{"compound": "Rh4CdZnTe2", "space_group": "I4/mmm", "system": "(001) surface", "method": "DFT-r2SCAN", "surface energy [J/m²]": 0.08}
{"compound": "CaY3MgInSe8", "space_group": "Pmn21", "method": "DFT-HSE06", "calculated least direct gap [eV]": 2.83, "calculated band gap with spin-orbit coupling [eV]": 2.70}
{"compound": "WReAlSi3", "space_group": "Amm2", "method": "DFT-r2SCAN", "magnetic moment [μB per atom]": 0.00}
{"compound": "cubic Ir2Sm2O7", "space_group": "Fd-3m, cubic", "method": "DFT-r2SCAN", "shear modulus [GPa]": 82, "Young's modulus [GPa]": 218}
{"compound": "monoclinic ZnHg2Te3", "space_group": "Cc, monoclinic", "system": "(010) surface", "method": "HSE06, as a correction to r2SCAN+rVV10", "remark": "about 0.3 eV less on a face of like energy", "ionisation energy by HSE06 [eV]": 5.28, "electron affinity by HSE06 at the most stable face [eV]": 4.50}
{"compound": "Cs8Hf2Zr2Ti11GeO35Te", "space_group": "P1", "method": "DFT-r2SCAN", "bulk modulus [GPa]": 45}
{"compound": "Zn2PtO4", "space_group": "Imma", "method": "the study of doping limits (r2SCAN, against HSE06's band edges)", "n-type doping limit below the conduction-band bottom [eV]": 0.77, "p-type doping limit above the valence-band top [eV]": 0.36}
{"compound": "hexagonal Be3SrO4", "space_group": "P6322, hexagonal", "method": "DFT-r2SCAN", "formation energy [eV per atom]": -2.99}